Simulation summary

At the HSE06 hybrid DFT level, a B substitutional on C complexed with a B substitutional on C in 4H-silicon carbide (in its lowest form at each charge) (remark: not checked against measurements) shows a defect level E(0/-1) − Ev, hydrostatic strain with ΔV/V₀ = -1.5% of 1.178 eV, a defect level E(0/-1) − Ev, hydrostatic strain with ΔV/V₀ = +1.5% of 1.128 eV, a (0/-1) charge transition level above the VBM at -2% biaxial strain in the (001) plane of 1.288 eV, a (0/-1) charge transition level above the VBM at +2% biaxial strain in the (001) plane of 0.899 eV, a thermodynamic transition level (0/-1) relative to the valence band maximum, uniaxial stress along [100] giving -1% strain, energetically preferred orientation of 1.225 eV and a thermodynamic transition level (0/-1) relative to the valence band maximum, uniaxial stress along [100] giving +1% strain, energetically preferred orientation of 1.128 eV. At the HSE06 hybrid DFT level, a S substitutional on O in monoclinic gallium oxide (in its lowest form at each charge) (remark: not checked against measurements) shows a defect level E(+2/0) − Ev, hydrostatic strain with ΔV/V₀ = -1.5% of 1.566 eV, a defect level E(+2/0) − Ev, hydrostatic strain with ΔV/V₀ = +1.5% of 1.564 eV, a (+2/0) charge transition level above the VBM at -2% biaxial strain in the (001) plane of 1.575 eV, a (+2/0) charge transition level above the VBM at +2% biaxial strain in the (001) plane of 1.459 eV, a thermodynamic transition level ε(+2/0) relative to the valence band maximum, uniaxial stress along [100] giving -1% strain of 1.585 eV and a thermodynamic transition level ε(+2/0) relative to the valence band maximum, uniaxial stress along [100] giving +1% strain of 1.540 eV. According to HSE06 hybrid DFT, a vanadium substitutional on Si in low quartz (silica) (in its lowest form at each charge) (remark: the supercell may bias an open shell's anisotropy; not checked against measurements) has a defect level E(+1/0) − Ev, hydrostatic strain with ΔV/V₀ = -1.5% of 2.866 eV, a defect level E(+1/0) − Ev, hydrostatic strain with ΔV/V₀ = +1.5% of 2.827 eV, a (+1/0) charge transition level above the VBM at -2% biaxial strain in the (001) plane of 2.925 eV, a (+1/0) charge transition level above the VBM at +2% biaxial strain in the (001) plane of 2.753 eV, a thermodynamic transition level (+1/0) relative to the valence band maximum, uniaxial stress along [100] giving -1% strain, energetically preferred orientation of 2.853 eV and a thermodynamic transition level (+1/0) relative to the valence band maximum, uniaxial stress along [100] giving +1% strain, energetically preferred orientation of 2.808 eV. According to HSE06 hybrid DFT, Cu in an interstitial position complexed with a Mg substitutional on Hf in monoclinic hafnium oxide (space group P2₁/c, No. 14) (in its lowest form at each charge) (remark: the supercell may bias an open shell's anisotropy; not checked against measurements) has a defect level E(0/-1) − Ev, hydrostatic strain with ΔV/V₀ = -1.5% of 3.204 eV, a defect level E(0/-1) − Ev, hydrostatic strain with ΔV/V₀ = +1.5% of 3.164 eV, a (0/-1) charge transition level above the VBM at -2% biaxial strain in the (001) plane of 3.191 eV, a (0/-1) charge transition level above the VBM at +2% biaxial strain in the (001) plane of 3.191 eV, a thermodynamic transition level ε(0/-1) relative to the valence band maximum, uniaxial stress along [100] giving -1% strain of 3.193 eV and a thermodynamic transition level ε(0/-1) relative to the valence band maximum, uniaxial stress along [100] giving +1% strain of 3.171 eV. According to HSE06 hybrid DFT, Mg on a lattice site complexed with As on a lattice site in cubic diamond (carbon) (in its lowest form at each charge) has a defect level E(+1/0) − Ev, hydrostatic strain with ΔV/V₀ = -1.5% of 2.485 eV, a defect level E(+1/0) − Ev, hydrostatic strain with ΔV/V₀ = +1.5% of 2.358 eV, an Ev-referenced +1/0 charge-state transition energy at -2% biaxial strain in the (001) plane, most favourable orientation of 2.420 eV, an Ev-referenced +1/0 charge-state transition energy at +2% biaxial strain in the (001) plane, most favourable orientation of 2.013 eV, a thermodynamic transition level (+1/0) relative to the valence band maximum, uniaxial stress along [110] giving -1% strain, energetically preferred orientation of 2.433 eV and a thermodynamic transition level (+1/0) relative to the valence band maximum, uniaxial stress along [110] giving +1% strain, energetically preferred orientation of 2.344 eV. At the HSE06 hybrid DFT level, an O substitutional on P complexed with an O substitutional on P in zinc-blende indium phosphide (space group F4̄3m, No. 216) (in its lowest form at each charge) shows a defect level E(+2/0) − Ev, hydrostatic strain with ΔV/V₀ = -1.5% of 0.612 eV, a defect level E(+2/0) − Ev, hydrostatic strain with ΔV/V₀ = +1.5% of 0.713 eV, an Ev-referenced +2/0 charge-state transition energy at -2% biaxial strain in the (001) plane, most favourable orientation of 0.520 eV, an Ev-referenced +2/0 charge-state transition energy at +2% biaxial strain in the (001) plane, most favourable orientation of 0.602 eV, a thermodynamic transition level (+2/0) relative to the valence band maximum, uniaxial stress along [110] giving -1% strain, energetically preferred orientation of 0.595 eV and a thermodynamic transition level (+2/0) relative to the valence band maximum, uniaxial stress along [110] giving +1% strain, energetically preferred orientation of 0.646 eV. At the HSE06 hybrid DFT level, a Li substitutional on Al in wurtzite aluminum nitride (in its lowest form at each charge) (remark: not checked against measurements) shows a defect level E(0/-1) − Ev, hydrostatic strain with ΔV/V₀ = -1.5% of 1.065 eV, a defect level E(0/-1) − Ev, hydrostatic strain with ΔV/V₀ = +1.5% of 1.098 eV, a (0/-1) charge transition level above the VBM at -2% biaxial strain in the (001) plane of 1.303 eV, a (0/-1) charge transition level above the VBM at +2% biaxial strain in the (001) plane of 0.879 eV, a thermodynamic transition level (0/-1) relative to the valence band maximum, uniaxial stress along [100] giving -1% strain, energetically preferred orientation of 1.139 eV and a thermodynamic transition level (0/-1) relative to the valence band maximum, uniaxial stress along [100] giving +1% strain, energetically preferred orientation of 1.064 eV. According to HSE06 hybrid DFT, F in an interstitial position complexed with a monovacancy in diamond cubic silicon (space group Fd3̄m, No. 227) (in its lowest form at each charge) (remark: the spin is unsure) has a defect level E(0/-1) − Ev, hydrostatic strain with ΔV/V₀ = -1.5% of 0.990 eV, a defect level E(0/-1) − Ev, hydrostatic strain with ΔV/V₀ = +1.5% of 0.917 eV, an Ev-referenced 0/-1 charge-state transition energy at +2% biaxial strain in the (001) plane, most favourable orientation of 0.797 eV, a thermodynamic transition level (0/-1) relative to the valence band maximum, uniaxial stress along [110] giving -1% strain, energetically preferred orientation of 1.015 eV and a thermodynamic transition level (0/-1) relative to the valence band maximum, uniaxial stress along [110] giving +1% strain, energetically preferred orientation of 0.911 eV. According to HSE06 hybrid DFT, the In vacancy complexed with a Hf substitutional on In in IGZO (space group P2/m, No. 10) (with its cations ordered, in its lowest form at each charge) (remark: the supercell may bias an open shell's anisotropy; not checked against measurements) has a defect level E(-1/-2) − Ev, hydrostatic strain with ΔV/V₀ = -1.5% of 1.258 eV, a defect level E(-1/-2) − Ev, hydrostatic strain with ΔV/V₀ = +1.5% of 1.293 eV, a (-1/-2) charge transition level above the VBM at -2% biaxial strain in the (001) plane of 1.331 eV, a (-1/-2) charge transition level above the VBM at +2% biaxial strain in the (001) plane of 1.207 eV, a thermodynamic transition level ε(-1/-2) relative to the valence band maximum, uniaxial stress along [100] giving -1% strain of 1.289 eV and a thermodynamic transition level ε(-1/-2) relative to the valence band maximum, uniaxial stress along [100] giving +1% strain of 1.260 eV. At the HSE06 hybrid DFT level, the S vacancy in zinc-blende ZnS (space group F4̄3m, No. 216) (in its lowest form at each charge) (remark: not checked against measurements) shows a defect level E(0/-1) − Ev, hydrostatic strain with ΔV/V₀ = -1.5% of 3.113 eV, a defect level E(0/-1) − Ev, hydrostatic strain with ΔV/V₀ = +1.5% of 3.180 eV, an Ev-referenced 0/-1 charge-state transition energy at -2% biaxial strain in the (001) plane, most favourable orientation of 2.901 eV, an Ev-referenced 0/-1 charge-state transition energy at +2% biaxial strain in the (001) plane, most favourable orientation of 3.027 eV, a thermodynamic transition level (0/-1) relative to the valence band maximum, uniaxial stress along [110] giving -1% strain, energetically preferred orientation of 3.079 eV and a thermodynamic transition level (0/-1) relative to the valence band maximum, uniaxial stress along [110] giving +1% strain, energetically preferred orientation of 3.131 eV. According to HSE06 hybrid DFT, Y on Si's site in beta-Si3N4 (space group P63/m) (in its lowest form at each charge) (remark: the supercell may bias an open shell's anisotropy; not checked against measurements) has a defect level E(0/-1) − Ev, hydrostatic strain with ΔV/V₀ = -1.5% of 0.649 eV, a defect level E(0/-1) − Ev, hydrostatic strain with ΔV/V₀ = +1.5% of 0.644 eV, a (0/-1) charge transition level above the VBM at +2% biaxial strain in the (001) plane of 0.766 eV, a thermodynamic transition level (0/-1) relative to the valence band maximum, uniaxial stress along [100] giving -1% strain, energetically preferred orientation of 0.640 eV and a thermodynamic transition level (0/-1) relative to the valence band maximum, uniaxial stress along [100] giving +1% strain, energetically preferred orientation of 0.678 eV. According to HSE06 hybrid DFT, a Ru substitutional on Al in α-alumina (space group R3̄c, No. 167) (in its lowest form at each charge) (remark: the supercell may bias an open shell's anisotropy; not checked against measurements) has a defect level E(+1/0) − Ev, hydrostatic strain with ΔV/V₀ = -1.5% of 2.720 eV, a defect level E(+1/0) − Ev, hydrostatic strain with ΔV/V₀ = +1.5% of 2.705 eV, a (+1/0) charge transition level above the VBM at -2% biaxial strain in the (001) plane of 2.673 eV, a (+1/0) charge transition level above the VBM at +2% biaxial strain in the (001) plane of 2.528 eV, a thermodynamic transition level (+1/0) relative to the valence band maximum, uniaxial stress along [100] giving -1% strain, energetically preferred orientation of 2.721 eV and a thermodynamic transition level (+1/0) relative to the valence band maximum, uniaxial stress along [100] giving +1% strain, energetically preferred orientation of 2.689 eV.